Simulation summary

transition-state theory on r2SCAN+rVV10 predicts that H2 adsorbed on amorphous HfO2 at an OH density of 6.7 per nm² on which Ru(cymene)(chd) has bound as O-Ru(cymene)(chd·H)* by taking H from a surface O-H* (1.19 nm² periodic slab, gas held at 10 Pa) (remark: not checked against measurements; one patch of a glass that a learned potential made) has a log₁₀ of the equilibrium fractional surface coverage of the undissociated molecule at 250 °C, reactions excluded of -7.9. transition-state theory on HSE06-D3(BJ)//r2SCAN+rVV10 predicts that trimethylgallium adsorbed on a full inhibitor layer of (dimethylamino)trimethylsilane (bound by SiMe3(NMe2) + H* → SiC3H9* + C2H7N; 2.8 per nm²) on OH-terminated amorphous SiO2 (4.1 OH nm⁻²) (1.45 nm² periodic slab, gas held at 10 Pa) (remark: not checked against measurements; one patch of a glass that a learned potential made; the slab has a lower form; with estimated vibrations) has a log₁₀ of the equilibrium fractional surface coverage of the undissociated molecule at 250 °C, reactions excluded of -7.7. transition-state theory on r2SCAN+rVV10 predicts that tricarbonyl(trimethylenemethane)ruthenium adsorbed on a full inhibitor layer of isopropanol (bound by iPrOH → C3H7O* + ½ H2; 5.0 per nm²) on clean TiN(100) (1.78 nm² periodic slab, gas held at 10 Pa) (remark: not checked against measurements; with estimated vibrations) has a log₁₀ of the equilibrium fractional surface coverage of the undissociated molecule at 250 °C, reactions excluded of -10.0. transition-state theory on optB88-vdW//r2SCAN+rVV10 predicts that HfCl4 adsorbed on a full inhibitor layer of butyltrihydroxysilane (bound by Si(nBu)(OH)3 → SiC4H11O3* + ½ H2; 5.4 per nm²) on bare Cu(111) (1.48 nm² cell, gas at 10 Pa) (remark: not checked against measurements; the reference layer relaxed to a lower form; with estimated vibrations) has a log₁₀ of the equilibrium fractional surface coverage of the undissociated molecule at 250 °C, reactions excluded of -9.8. transition-state theory on r2SCAN+rVV10 predicts that tricarbonyl(trimethylenemethane)ruthenium adsorbed on a full inhibitor layer of CF3C2H4SH (bound by CF3C2H4SH → C3H4SF3* + ½ H2; 5.7 per nm²) on pristine Ru(0001) (1.57 nm² periodic slab, gas held at 10 Pa) (remark: not checked against measurements; with estimated vibrations) has a log₁₀ of the equilibrium fractional surface coverage of the undissociated molecule at 250 °C, reactions excluded of -11.5. transition-state theory on rev-vdW-DF2//r2SCAN+rVV10 gives dichlorobis(cyclopentadienyl)hafnium adsorbed on a full inhibitor layer of butanethiol (bound by BuSH → C4H9S* + ½ H2; 6.1 per nm²) on pristine W(110) (1.48 nm² periodic slab, gas held at 10 Pa) (remark: not checked against measurements; with estimated vibrations) a log₁₀ of the equilibrium fractional surface coverage of the undissociated molecule at 250 °C, reactions excluded of -11.4.